First-principles data

Crystal & Space group & System & Method & Remark & Result \\
\hline
P & Cmce & black-phosphorus-type structure, axes a < c < b, in tension along [100], other stresses relaxed & r2SCAN+rVV10 & past the first instability in r2SCAN+rVV10 & minimum phonon frequency over q-points commensurate with a small supercell at a tensile strain of 22.5% (excluding acoustic modes at Γ, imaginary given as negative) -3.59 THz \\
SnAu & P6$_3$/mmc & NiAs-type, (10$\bar{1}$0)[$\bar{1}$2$\bar{1}$0] shear, other stress components relaxed & r²SCAN & past the first instability in r2SCAN & lowest phonon frequency on a small supercell's q-grid at shear strain γ = 31.5% (zone-center acoustic modes omitted, negative for an unstable mode) -0.31 THz \\
Mo2C & Pbcn & ζ-Fe2N-type structure, axes a < c < b, in shear on (010) along [001], other stresses relaxed & r²SCAN & - & lowest Γ-point optical mode frequency at a shear strain of 14% (imaginary frequencies given as negative) 3.27 THz; lowest Γ-point optical mode frequency at a shear strain of 17.5% (imaginary frequencies given as negative) 2.90 THz \\
WC & P$\bar{6}$m2 & structure type WC, [2$\bar{1}$$\bar{1}$0] tensile test with a constant 2 GPa equal triaxial tensile prestress, otherwise relaxed, stress and strain zeroed after prestressing & r²SCAN & - & minimum phonon frequency over q-points commensurate with a small supercell at a tensile strain of 20% (excluding acoustic modes at Γ, imaginary given as negative) 3.35 THz \\
BeSe & F$\bar{4}$3m & [100] tensile deformation with full transverse and shear relaxation & r²SCAN & - & minimum phonon frequency over q-points commensurate with a small supercell at a tensile strain of 27.5% (excluding acoustic modes at Γ, imaginary given as negative) 1.35 THz \\
RuO$_2$ & P4$_2$/mnm & rutile type, shear system (001)[010], other stress components held at zero & r²SCAN & - & lowest phonon frequency on a small supercell's q-grid at shear strain γ = 31.5% (zone-center acoustic modes omitted, negative for an unstable mode) 1.87 THz \\
Al$_3$Ta & I4/mmm & D0₂₂ structure, uniaxial compression along [100], other stresses relaxed & r²SCAN & - & lowest vibrational frequency of a small supercell strained 10% in compression (rigid translations removed, imaginary shown as negative) 1.08 THz \\
ZnO & P63mc & wurtzite structure, under a constant hydrostatic pressure of 8 GPa, in tension along [2-1-10], other stresses relaxed, stress and strain counted from the hydrostatic state & r²SCAN & - & minimum phonon frequency over q-points commensurate with a small supercell at a tensile strain of 13.1% (excluding acoustic modes at Γ, imaginary given as negative) 1.86 THz \\